triclinic Sc5SiTe5 (space group P-1, triclinic), Sc(Te) (q = 0) (site 1 of 3), simulation box of 33 atoms; r²SCAN; mean radial displacement of the defect's first coordination shell (positive outward): -0.002 Å; displacement d_max of the most displaced host atom: 0.093 Å
Nb4Co5Sb5 (space group I-4), neutral Co vacancy (7-fold site), 28-atom cell; r²SCAN; mean radial displacement of the defect's first coordination shell (positive outward): -0.049 Å; displacement d_max of the most displaced host atom: 0.088 Å
orthorhombic PdSr3 (space group Cmcm, orthorhombic), V(Pd) (q = 0), simulation box of 24 atoms; r²SCAN; mean radial displacement of the defect's first coordination shell (positive outward): 0.075 Å; displacement d_max of the most displaced host atom: 0.092 Å
orthorhombic ZnTiZr4 (space group Cmmm, orthorhombic), V(Zr) (q = 0) (site 1 of 2), simulation box of 36 atoms; r²SCAN; mean radial displacement of the defect's first coordination shell (positive outward): -0.021 Å; displacement d_max of the most displaced host atom: 0.315 Å
orthorhombic GaIn5P4Sb2 (space group C222, orthorhombic), Sb(P) (q = 0), simulation box of 24 atoms; r²SCAN; mean radial displacement of the defect's first coordination shell (positive outward): 0.177 Å; displacement d_max of the most displaced host atom: 0.211 Å
monoclinic Re2Mo3S10 (space group Cm, monoclinic), V(Re) (q = 0) (site 2 of 2), simulation box of 30 atoms; r2SCAN+D3(BJ); mean radial displacement of the defect's first coordination shell (positive outward): 0.030 Å; displacement d_max of the most displaced host atom: 0.307 Å
Hf2ZrCo9 (space group C2/m), neutral Hf vacancy, 36-atom cell; GGA-PBEsol; mean radial displacement of the defect's first coordination shell (positive outward): -0.033 Å; displacement d_max of the most displaced host atom: 0.268 Å
cubic RuV2Ta (space group F-43m, cubic), v(V) (q = 0) (next to 4 Ru and 4 V), simulation box of 32 atoms; r²SCAN; mean radial displacement of the defect's first coordination shell (positive outward): 0.001 Å; displacement d_max of the most displaced host atom: 0.047 Å
rhombohedral Zr4N3 (space group R3m, rhombohedral), V(N) (q = 0) (site 1 of 3), simulation box of 28 atoms; r²SCAN; mean radial displacement of the defect's first coordination shell (positive outward): 0.044 Å; displacement d_max of the most displaced host atom: 0.078 Å
triclinic Ga3BAs4 (space group P1, triclinic), V(Ga) (q = 0) (site 3 of 3), simulation box of 32 atoms; r²SCAN; mean radial displacement of the defect's first coordination shell (positive outward): -0.237 Å; displacement d_max of the most displaced host atom: 0.333 Å
tetragonal Ni6HfSb (space group P4/mmm, tetragonal), V(Sb) (q = 0), simulation box of 32 atoms; r²SCAN; mean radial displacement of the defect's first coordination shell (positive outward): -0.070 Å; displacement d_max of the most displaced host atom: 0.076 Å
MgSc3O (space group Pm-3m), neutral O vacancy, 40-atom cell; r²SCAN; mean radial displacement of the defect's first coordination shell (positive outward): 0.041 Å; displacement d_max of the most displaced host atom: 0.041 Å